## ZnSnN2 (Pmc21)
DFT-r2SCAN results
density ρ: 6.55 g/cc
ΔE vs. competing phases: -70 meV atom⁻¹
cohesion energy: 3.67 eV per atom

## HfTa2 (C2/m)
DFT-r2SCAN results
surface energy weighted by Wulff facet area fractions: 2.05 J m⁻²
fractional area of the dominant set of symmetry-equivalent faces on the Wulff polyhedron: 23 %
degree of flatness of the equilibrium particle shape: 1.15
degree of elongation of the equilibrium particle shape: 1.04
sphericity (Wulff construction): 0.92
energy of formation for a particle 5 nanometres in size: 0.420 eV per atom

## CaCdBe(SO4)F4 (I-4m2)
HSEsol results
calculated band gap E_g: 6.6 eV

## CdZnSn2N4 (Pmn2_1)
DFT-r2SCAN results
density ρ: 6.76 g/cc
ΔE vs. competing phases: 74 meV atom⁻¹
cohesion energy: 3.50 eV per atom